pristine W(110), AlCl3 adsorbed on a full inhibitor layer of butanethiol (bound by BuSH → C4H9S* + ½ H2; 6.1 per nm²), less one molecule per cell,, 1.48 nm² cell by transition-state theory on rev-vdW-DF2//r²SCAN+rVV10 (remark: not checked against measurements; it binds more strongly between the inhibitors; the reference layer relaxed to a lower form; with estimated vibrations) => log10 k_des (k_des in s⁻¹) for desorption of the intact molecule at 150 °C 12.5